First-principles data

Calculations on monoclinic CrIr2 (space group Cm, no. 8) with MACE-MPA-0 (machine-learned potential) yield a min. optical phonon freq. at Γ (imag. as negative) of 90.52 1/cm.